DFT results

* orthorhombic LaGd<sub>3</sub>O<sub>4</sub>Cl<sub>4</sub> (Amm2): r2SCAN (remark: the magnetic order is undecided) magnetic moment 0.00 μB per atom
* hexagonal TmLuF<sub>6</sub> (P-6): r2SCAN (remark: 4f moments left out) magnetic moment 0.00 μB per atom
* CaNiTeO6 (P312): r2SCAN+U magnetic moment 0.00 μB per atom
* triclinic MnBr<sub>2</sub> (P-1): r2SCAN+U magnetic moment 0.56 μB per atom